* tetragonal PdS, substitutional N on the S site, substituted fraction x = 1/16: SCAN+rVV10 (remark: doubtful: it includes the strain energy of another functional's geometry) energy of substitution 3.42 eV
* CaSn2S4 (Ama2): PBEsol formation energy -0.90 eV atom⁻¹
* YCuIn5 (P4/mmm, #123): HSEsol DOS near EF (about ±0.4 eV) 0.360 states/eV per atom
* InAu (Pm-3m): rSCAN (remark: doubtful: it includes the strain energy of another functional's geometry) mixing enthalpy (reference states: Au and In, both in space group Im-3m) -144.2 meV per atom
* RbIF, thin film exposing the (101) face, roughly 8 angstroms thick, using the ordered phase's crystallographic axes: optB88-vdW CBM depth below vacuum 2.64 eV
* Ca2PtAu (Amm2), (010) surface, 5.8 Å film: PBEsol work function φ 3.14 eV
* Nb2WS6 (C2/m), sheet, 2 layers: r2SCAN-L (remark: doubtful) DOS near EF (about ±0.2 eV) 0.344 states/eV per atom
* LiZnPO4 (100) surface (I-4, #82), film 4.7 angstroms in thickness: vdW-DF3-opt1 (remark: doubtful: it includes the strain energy of another functional's geometry) surface energy σ 0.77 J m⁻²